Simulation summary

Q: What does HSE06 give for Si on C's site near the interface of SiO2 on 4H-SiC(1-100) (0.2 Å into the amorphous SiO2 from interface 1, at a site bonded to 1 O + 3 Si) (remark: one site in one model; one charge is only metastable; this method missed its lab check)?
A: The (0/-1) charge transition level above the VBM of 4H-SiC is 3.64 eV, the depth of the 0/-1 charge transition level below the conduction band edge of 4H-SiC is -0.50 eV, the thermodynamic transition level ε(0/-1) relative to the valence band maximum of amorphous SiO$_{2}$ is 5.79 eV, the separation between the amorphous SiO$_{2}$ conduction-band edge and the 0/-1 trap level, E$_{C}$ − E$_{t}$ is 1.68 eV, the (-1/-2) charge transition level above the VBM of 4H-SiC is 4.00 eV and the depth of the -1/-2 charge transition level below the conduction band edge of 4H-SiC is -0.86 eV.